Computed values

compound; space group; theory; remark; formation energy [eV/atom]; observed
orthorhombic As2 Ga3 In3 Sb4; Pmm2; PET-OMAD-S (machine-learned potential); -; -0.12; -
tetragonal Al1 Rh2 W1; I4/mmm; DFT-PBEsol; -; -0.40; -
HP3-SiS2; -; DFT (LDA); -; -0.75; SiS2 (Ibam): formation enthalpy -250.6 kJ/mol (298 K)
monoclinic Bi1 Cd3 Cl1 I2; Pm; r²SCAN+D4+SOC; -; -0.63; -
tetragonal Nb1 Sc1 Si4 Zr4; P4/m; r²SCAN+SOC; doubtful: it includes the strain energy of another functional's geometry; -0.89; -
tetragonal Hf1 Ni1 Ru2 Zr2; I4mm; DFT-r2SCAN; -; -0.60; -
rhombohedral In1 O6 Sc1 Sn1 Sr1; R3; MACE-MPA-0 (machine-learned potential); -; -2.49; -
orthorhombic Pb1 S3 Se1 Sn3; Amm2; PET-OMat-S (machine-learned potential); -; -0.45; -